When an O atom (bonded to 2 In and 2 Zn; 3.19 Å from the defect) at interstitial H (charge -1; as a hydroxyl; nearest metals Zn at 2.5 Å, Ga at 2.8 Å, In at 2.9 Å, Zn at 3.0 Å and Ga at 3.1 Å) in melt-quenched amorphous InGaZnO4 (quench rate 270 K/ps) is calculated with LAK on r2SCAN geometries (remark: such values missed their lab check; a learned potential made the glass; metals trap two of the electrons, and in HSE06 such forms are almost never as stable as charge +1; includes a lasting rearrangement of the glass), the oxygen-17 quadrupolar coupling C_Q is 1.47 MHz.